Crystal; Symmetry; Case; Theory; Remark; E_vac − E_F [eV]; experiment
Pd2Si; P-62m; (10-11) surface, outer planes as cut: Pd/Pd/Pd/Pd at depths of 0.0/0.5/0.8/1.1 Å; r2SCAN+rVV10//rev-vdW-DF2; not checked against measurements; 4.49; Pd2Si (P-62m): work function 5.1 eV
Cu(100) with one in four surface atoms substituted by Ti; -; -; RPBE; the added element's arrangement is assumed; 3.79; -